DFT results

According to rev-vdW-DF2 with HSE06 band edges, Br on N's site in h-BN in P63/mmc (with the pure elements as reservoirs) (remark: not converged with the cell's size; not checked against measurements) has a formation energy with Fermi level in mid gap of 8.10 eV and a most stable charge with Fermi level in mid gap of 0.00 e.
At the r2SCAN+rVV10 with HSE06 band edges level, interstitial Cr in In4AsP3 in P-43m (an ordered alloy, with the pure elements as reservoirs) (remark: a lower state may be missing; not checked against measurements) shows a formation energy with Fermi level in mid gap of 1.07 eV and a most stable charge with Fermi level in mid gap of 1 e.